formula	space group	system	functional	remark	result
HgGa4Sb4Se	R3m	Zn substituting for Ga (site 4 of 4), 1 in 16	PET-OMAD-S+D3(BJ) (machine-learned potential)	-	ΔE_sub 0.45 eV
monoclinic indium aluminum gallium selenide (In2AlGa3Se6)	Cm	-	rev-vdW-DF2	-	m_e* 0.22 mₑ
A15 triniobium aluminide	-	-	r2SCAN+SOC	-	density of states within about 0.4 eV of the Fermi energy 1.188 states/eV per atom
Cu2In	Fd-3m	Mg substituting for In, 1 in 8	PBEsol	doubtful	density of states within about 0.4 eV of the Fermi energy 0.330 states/eV per atom